Computed values

[LDA] Ge3S4Te2 [#164]: ΔEf = -0.2 eV atom⁻¹
[SevenNet-l3i5 (machine-learned potential)] Sc2AsO2 [#139]: ΔEf = -2.5 eV atom⁻¹
[PET-OMat-S (machine-learned potential)] Mg2NiPd [Fm-3m]: ΔEf = -0.4 eV atom⁻¹
[SCAN] ZnMo2C [#187]: ΔEf = 0.1 eV atom⁻¹
[SCAN+rVV10] WScMg2S5O [#1] (remark: doubtful: it includes the strain energy of another functional's geometry): ΔEf = -1.5 eV atom⁻¹
[r2SCAN+rVV10] Zn2AgCu3Y [#42]: ΔEf = -0.2 eV atom⁻¹
[optPBE-vdW] AgLaN [#129]: ΔEf = -0.9 eV atom⁻¹
[r2SCAN+SOC] Li2MgSnS4 [P2/m] (remark: doubtful: it includes the strain energy of another functional's geometry): ΔEf = -1.2 eV atom⁻¹